Computed values

At the HSE06 level, Al-site Ce (Ce_Al) in monoclinic Al₇BN₈ (Cm) (ordered alloy, Wyckoff position 4b, coordinated by 4 N at an average distance of 1.90 Å) (remark: the carriers may be the host's own; a charge may not be stable; not checked against measurements) shows a lower limit of the stable charge states of -2 e.
According to DD-RSH-CAM, Al-site Pb (Pb_Al) in cubic Al₈SbAs₇ (F-43m) (ordered alloy, 16e site, CN = 4 (As), mean bond 2.48 Å) (remark: a charge may not be stable; this method missed its lab check) has a lower limit of the stable charge states of -1 e.